Simulation summary

We ran PET-MAD-S 1.6+D3(BJ) (machine-learned potential) on Na3LuBr6 in R3 and found that its B_0 is 21 GPa.

We ran PBEsol on Al2LaInSi in I4mm and found that its B_0 is 73 GPa.

We ran MACE-MPA-0 (machine-learned potential) on YScAlN3 in C2/m and found that its B_0 is 177 GPa.

When Lu3ScIn4 in I4/mmm is calculated with PBEsol, the B_0 is 68 GPa.

We ran PBEsol on In3Ga2Al2Sb7 in R3m and found that its B_0 is 47 GPa.

When GeB2ZrS3O3 in P1 is calculated with HSE06, the B_0 is 45 GPa.

When HfTiZnCu in P4mm is calculated with PBEsol, the B_0 is 129 GPa.

We ran SevenNet-0 (machine-learned potential) on YSc2In3Se6 in C2/m and found that its B_0 is 40 GPa.

When AsP3Te6 in Cm is calculated with rVV10, the B_0 is 28 GPa.

When SnGe4 in R3m is calculated with PET-OMat-S (machine-learned potential), the B_0 is 50 GPa.

We ran PBEsol on MgP4O8 in P-1 and found that its B_0 is 32 GPa.

When Ti3Te in Cmcm is calculated with MACE-MPA-0 (machine-learned potential), the B_0 is 114 GPa.

We ran PET-OMat-S (machine-learned potential) on RbKO in F-43m and found that its B_0 is 26 GPa.

We ran MACE-MPA-0 (machine-learned potential) on Ba5Bi2OTe in P4/mmm and found that its B_0 is 30 GPa.

We ran rVV10 on TiReSSe3 in P3m1 and found that its B_0 is 41 GPa.

When Sr2Ir2AlSi in P4mm is calculated with HSE06, the B_0 is 45 GPa.

When Ti2CuAl8 in P4/mmm is calculated with SevenNet-0 (machine-learned potential), the B_0 is 92 GPa.

We ran PBEsol on CaPt3B in P-6m2 and found that its B_0 is 185 GPa.

We ran vdW-DF2 on SnPbTi2O6 in I4mm and found that its B_0 is 64 GPa.

When Ba3Cu2Cd2As4 in P-3m1 is calculated with MACE-MPA-0 (machine-learned potential), the B_0 is 49 GPa.

We ran HSE06 on Mg2Ta2O7 in C2/m and found that its B_0 is 113 GPa.

When Ba2N2H in C2/c is calculated with SevenNet-0 (machine-learned potential), the B_0 is 35 GPa.

We ran r2SCAN on ZrCoZn in Imma and found that its B_0 is 152 GPa.

When HfSnS2Te2 in P3m1 is calculated with rVV10, the B_0 is 32 GPa.